Simulation summary

delta-HfN, neutral point defect Vac_N, 32-atom simulation cell by TPSS → density of states within about 0.4 eV of the Fermi energy 0.319 states/eV per atom
trigonal CSi3 (P3m1), point defect P_C (site 1 of 2), 1 out of 8 by r²SCAN → density of states within about 0.4 eV of the Fermi energy 0.149 states/eV per atom
trigonal Pt3TeSe5 (P3m1), point defect P_Se (site 2 of 5), 1 out of 20 by PBE+D3(BJ) → density of states within about 0.4 eV of the Fermi energy 0.291 states/eV per atom
Hf2CoCu (P4/mmm) by GGA-PBEsol → density of states within about 0.4 eV of the Fermi energy 0.873 states/eV per atom